Calculated properties

## Fe$_2$Co (C2/m)
DFT-r2SCAN results
E$_f$: -0.13 eV atom⁻¹